PBE run on CoNiGe2 in Pmc21, (010) surface, 17.8 Å film finished: surface energy = 1.77 J/m²
PBEsol run on InVC2 in R3m, (11-20) surface, 10.2 Å film finished: surface energy = 1.65 J/m²